Calculated properties

According to r²SCAN with spin–orbit coupling, Ag1 Rh1 S2 [R-3m] (remark: The undoped crystal's own electrons and holes change the coefficient by 10 μV/K or more up to 10¹⁸ per cm³ at 600 K and up to 10¹⁹ at 900 K, and the second set's often at heavier doping and lower temperature too. Those values, of which some even have their sign reversed, hang on the gap, and on giving electrons and holes the same relaxation time. r2SCAN usually makes a gap too narrow. HSE06 gives these bands a gap of 1.64 eV) has an intrinsic electron or hole concentration at 600 K of 4.5e+16 per cm³ and an intrinsic electron or hole concentration at 900 K of 1.6e+18 per cm³.
According to r²SCAN with spin–orbit coupling, MgCu2-type BaPd2 (remark: The undoped crystal's own electrons and holes change the coefficient by 10 μV/K or more up to 10²⁰ per cm³ at 300 K, up to 10²⁰ at 600 K and up to 10²¹ at 900 K, and the second set's often at heavier doping and lower temperature too. Those values, of which some even have their sign reversed, hang on the overlap, and on giving electrons and holes the same relaxation time. HSE06 gives these bands no gap) has an intrinsic electron or hole concentration at 300 K of 4e+20 per cm³, an intrinsic electron or hole concentration at 600 K of 4.7e+20 per cm³ and an intrinsic electron or hole concentration at 900 K of 5.6e+20 per cm³.
At the r²SCAN with spin–orbit coupling level, SiS [Cmc21] (remark: The undoped crystal's own electrons and holes change the coefficient by 10 μV/K or more up to 10¹⁹ per cm³ at 600 K and up to 10¹⁹ at 900 K, and the second set's often at heavier doping and lower temperature too. Those values, of which some even have their sign reversed, hang on the gap, and on giving electrons and holes the same relaxation time. r2SCAN usually makes a gap too narrow. HSE06 gives these bands a gap of 0.83 eV) shows an intrinsic electron or hole concentration at 300 K of 1.7e+16 per cm³, an intrinsic electron or hole concentration at 600 K of 1.5e+18 per cm³ and an intrinsic electron or hole concentration at 900 K of 8.6e+18 per cm³.
According to r²SCAN with spin–orbit coupling, Cu1 Se3 Sr1 Y1 [Cmcm] has an intrinsic electron or hole concentration at 600 K of 1.8e+14 per cm³ and an intrinsic electron or hole concentration at 900 K of 2.7e+16 per cm³.